We ran SevenNet-l3i5 (machine-learned potential) on AgNi2AlO4 (I-42m) (+2.4% biaxial strain in the (110) plane, other dimensions held) and found that its energy relative to the unstrained cell is 10.21 meV/atom and its mean in-plane stress, positive in tension is 5.208 GPa.
We ran MACE-MPA-0+D3(BJ) (machine-learned potential) on K2NiF4-type dicalcium silicate (+2.4% axial strain along [110] at fixed cross-section) and found that its energy relative to the unstrained cell is 6.263 meV/atom and its uniaxial stress, positive in tension is 7.536 GPa.
When Cd2Hg3S3Se2 (Imm2) (+2.4% biaxial strain in the (001) plane) is calculated with r²SCAN, the energy relative to the unstrained cell is 3.776 meV/atom and the mean in-plane stress, positive in tension is 0.917 GPa.
We ran r²SCAN on Ba2BiNbO6 (R-3) ((0001) plane strained biaxially by +1%) and found that its energy relative to the unstrained cell is 2.270 meV/atom and its mean in-plane stress, positive in tension is 2.307 GPa.
We ran PET-OMat-S (machine-learned potential) on Sr4Sc4In3Ga (I4mm) (-2% strain applied along the [110] axis) and found that its energy relative to the unstrained cell is 2.423 meV/atom and its uniaxial stress, positive in tension is -1.145 GPa.
We ran SevenNet-0 (machine-learned potential) on CsAuMgTe2 (Cmme) (under biaxial strain of +3% in the (010) plane, other dimensions fixed) and found that its energy relative to the unstrained cell is 5.164 meV/atom and its mean in-plane stress, positive in tension is 0.666 GPa.
We ran r²SCAN on Ba2HgO2Br2 (C2/m) (+1.2% uniaxial strain along [001]) and found that its energy relative to the unstrained cell is 0.494 meV/atom and its uniaxial stress, positive in tension is 0.491 GPa.
We ran PBEsol on K2Na2OSe (P4mm) ((100) plane strained biaxially by +0.8%) and found that its energy relative to the unstrained cell is 0.541 meV/atom and its mean in-plane stress, positive in tension is 0.480 GPa.